Formula	Symmetry	System	Functional	Remark	Result
rock-salt YS	Fm-3m	neutral Y vacancy, Y-rich	r2SCAN	-	ΔE$_{f}$ without atomic relaxation 1.17 eV
perovskite calcium zirconium sulfide	Pnma	vacancy on the Zr sublattice, growth conditions most conducive to defect formation	r²SCAN with HSE06 band edges	-	formation energy (charge +4, Fermi level at VBM) 0.85 eV; formation energy (charge +3, Fermi level at VBM) 1.45 eV; formation energy (charge +2, Fermi level at VBM) 1.62 eV; formation energy (charge +1, Fermi level at VBM) 2.49 eV; formation energy (charge 0, Fermi level at VBM) 2.80 eV; formation energy (charge -1, Fermi level at VBM) 4.49 eV
orthorhombic VMgCuO4	Cmcm, No. 63	Vac_{Mg}	r²SCAN with HSE06 band edges	further charges may be stable	number of unpaired electrons per defect of charge -1 1; number of unpaired electrons per defect of charge -2 0.00
rhombohedral BaBiO3	R-3	(0001) surface, ending in half a plane of Bi over BaO3	r2SCAN	-	average surface stress (f$_{xx}$ + f$_{yy}$)/2 (positive in tension) 1.1 N/m
V3B2	P4/mbm	dilute Al solute	r2SCAN	it replaces V; with a chemical potential of -0.31 eV for the replaced atom	heat of solution with respect to the pure elemental solute 0.24 eV
Ge$_{2}$SrZn$_{2}$	I4/mmm	(103) surface, Zn-terminated, with Ge beneath	r2SCAN	-	vertical relaxation of surface zinc (negative towards the centre of the slab) -0.34 Å
CoGa$_{5}$Sm	P4/mmm	(101) surface, terminated by a half-occupied layer of Sm, with Ga beneath	r2SCAN	-	vertical relaxation of surface samarium (negative towards the centre of the slab) -0.03 Å
CsCoCl3·2H2O	Pcca	(001) surface, ending in 2 H over 2 Cl, from the bulk band edges	HSE06	-	ionisation energy 6.76 eV
CrO$_{3}$Tl	Pnma	(121) surface, O-terminated, with 2 O beneath	r²SCAN+U	-	atom-projected moment m of the Cr atoms closest to the surface 2.29 Bohr magnetons
gallium arsenide	-	Zn atom occupying a Ga lattice site next to a Zn atom occupying a Ga lattice site	HSE06	-	total magnetic moment in charge state -1 1 Bohr magnetons; total magnetic moment in charge state -2 0 Bohr magnetons
α-SnO	P4/nmm	Ga on Sn's site next to a vacancy of O	HSE06	-	pairing energy (p-type limit, E$_{F}$ = E$_{v}$, energy cost of separating the pair) 0.32 eV; pairing energy (E$_{F}$ = E$_{v}$ + E$_{g}$/2, energy cost of separating the pair) 0.65 eV; pairing energy (n-type limit, E$_{F}$ = E$_{c}$, energy cost of separating the pair) 0.17 eV; pairing energy (neutral pair from neutral constituents, energy cost of separating the pair) 0.42 eV
K$_{3}$LiO$_{7}$P$_{2}$	C222$_{1}$	(110) surface, O-terminated, with Li and O beneath, from the bulk band edges	HSE06	-	ionisation energy 6.91 eV